cubic Nb₂PbBaO₆ (Fm-3m, no. 225), neutral Pb_Nb, supercell of 30 atoms / DFT-PBE / mean density of states in a window of roughly ±0.4 eV centred on EF 0.204 states/eV per atom
CaCuO2 (P4/mmm), Ag substituting for Cu, 25% Ag / DFT-PBE / mean density of states in a window of roughly ±0.4 eV centred on EF 0.179 states/eV per atom
CoNiGeSi3 (R3m), Pt substituting for Ni, 1 in 4 / AM05 / mean density of states in a window of roughly ±0.4 eV centred on EF 0.243 states/eV per atom
trigonal Si₃CGe₂ (P3m1, no. 156), neutral V_Ge (site 2 of 2), supercell of 24 atoms / DFT (LDA) / mean density of states in a window of roughly ±0.4 eV centred on EF 0.248 states/eV per atom
cubic Cd₃MgO₄ (Pm-3m, no. 221) / PBE+D3 (remark: doubtful) / mean density of states in a window of roughly ±0.4 eV centred on EF 0.030 states/eV per atom
NbMo3Se8 (Pmm2) / rVV10 / mean density of states in a window of roughly ±0.4 eV centred on EF 0.364 states/eV per atom
trigonal WNbS₂Se₂ (P3m1, no. 156), Sb_Se (next to 3 Nb), Sb doping level: 25% / GFN1-xTB (tight binding) / mean density of states in a window of roughly ±0.4 eV centred on EF 0.613 states/eV per atom
CuPt-type Ga₂AsSb / DFT-PBE / mean density of states in a window of roughly ±0.4 eV centred on EF 0.056 states/eV per atom
Ti2PtNiSi2 (Pmn21), neutral Si vacancy (next to 3 Ni, 1 Pt and 5 Ti), 24-atom cell / DFT-PBEsol / mean density of states in a window of roughly ±0.4 eV centred on EF 0.665 states/eV per atom
hexagonal titanium monosulfide (P-6m2, no. 187), neutral Ti_S, supercell of 36 atoms / DFT-r2SCAN / mean density of states in a window of roughly ±0.4 eV centred on EF 0.412 states/eV per atom
monoclinic NiAl₂ (C2/c, no. 15) / DFT-PBE / mean density of states in a window of roughly ±0.4 eV centred on EF 0.348 states/eV per atom / polarization-averaged intraband plasma energy 4.182 eV / ρ × λ (directional average) 16.61 10⁻¹⁶ Ω m² / mixing energy relative to Al and Ni in the Fm-3m structure -360.5 meV atom⁻¹
Th3Al2 (P4/mbm) / AM05 (remark: doubtful: the cell's symmetry or starting geometry may have kept it from a lower structure) / mean density of states in a window of roughly ±0.4 eV centred on EF 1.127 states/eV per atom